DFT results

Within r2SCAN on r2SCAN+rVV10 geometries, a surface Ge atom (bonded to 3 Ge, and to Ru of the adsorbate; 0.3 Å below the adsorbate-free surface's top heavy atom) beside intact adsorbed RuCp2 on bare Ge(100), with buckled dimers (p(2×2)) (coverage 0.78 per nm²) (remark: partly dissociated, with a bond stretched by over 18%) is found to have a Ge Bader charge (ground state) of 0.11 e and a net Bader charge of the core-ionized germanium atom, core-hole charge included of -0.24 e.